At the DFT (LDA) level, karelianite (vanadium sesquioxide) (uniaxial strain ∥ [0001]: +2.4%) shows a maximum site-projected spin moment of 1.078 μ_B. Experimentally, unstrained V2O3 (R-3c) has an ordered moment of 1.2 μB (for V). According to DFT-PBEsol, MnNiF4 [Cmmm] (-2.4% uniaxial strain along [100]) has a maximum site-projected spin moment of 4.319 μ_B, a strain energy per atom of 3.902 meV/atom and a tension-positive uniaxial stress of -3.957 GPa.